First-principles data

According to binary-encounter-Bethe (BEB) theory on Hartree-Fock orbitals with an ωB97M-V threshold, gaseous TiCl(NH2)2 (name: diamidochlorotitanium) (remark: not checked against measurements) has a kiz (Maxwellian, Te = 2 eV) of 3.5e-16 m³/s, a kiz (Maxwellian, Te = 3 eV) of 2.6e-15 m³/s and a kiz (Maxwellian, Te = 5 eV) of 1.6e-14 m³/s.